Calculated properties

BaWS4 (I4_1/a)
functional: r2SCAN
density: 4.310 g/cm³
mean distance to the nearest neighbour: 2.369 Å
lattice constant a: 6.518 Å
lattice constant c: 16.30 Å
mean distance from the S site to its first shell of neighbours: 2.193 Å